DFT results

HSE06 run on TlNbOBr4 (C2, No. 5), nanosheet, 1 layer thick finished: calculated direct gap E_g,dir = 2.368 eV
HSE03 run on Al5P2Sb3(11-20) surface (R3m, No. 160), 4.2 Å thick film finished: calculated direct gap E_g,dir = 2.292 eV
N12-SX run on In3Al2PAs4(1 0 0) surface (Imm2, No. 44), 6.2 Å thick film finished: calculated direct gap E_g,dir = 1.186 eV
HISS run on GaVO4(0 0 1) surface (C2/m, No. 12), 6.2 Å thick film finished: calculated direct gap E_g,dir = 4.526 eV
r2SCAN run on monoclinic ScOF (P21/c), (010) surface, 5.1 Å film finished: calculated direct gap E_g,dir = 3.093 eV
TASK run on Ba2Se3 (P-1), (010) surface, 4.9 Å film finished: calculated direct gap E_g,dir = 3.064 eV
HSE06 run on RbNaPb2As2 (P3m1), (11-20) surface, 10.7 Å film finished: calculated direct gap E_g,dir = 0.750 eV
MS0 run on Ag2GeTe3(1 0 0) surface (Imm2, No. 44), 8.9 Å thick film finished: calculated direct gap E_g,dir = 0.525 eV